At the DFT-HSE06 level, CsUOBr4 (C2/m) shows a theoretical E_gap of 3.1 eV.

At the DFT-HSE06 level, ZnInGaTe4 (I-4) shows a theoretical E_gap of 1.9 eV.

At the DFT-HSE06 level, Pt2AuIn (Cmmm) shows a theoretical E_gap of 0.0 eV.

According to DFT-HSE06, lead monoselenide (P6_3/mmc) has a theoretical E_gap of 0.3 eV. In the lab, PbSe (phase not stated) shows a band gap of 0.27 eV (300 K, direct, at L point).

At the DFT-HSE06 level, RbCrP2Se3S4 (C2) shows a theoretical E_gap of 2.9 eV.

At the DFT-HSE06 level, TlCuSbS3 (Cmcm) shows a theoretical E_gap of 0.0 eV.

According to DFT-r2SCAN, Cs4Be3O5 (C2/c) has a theoretical E_gap of 4.0 eV.

According to DFT-r2SCAN, PrAuIn (P-62m) (remark: 4f levels left out) has a theoretical E_gap of 0.0 eV.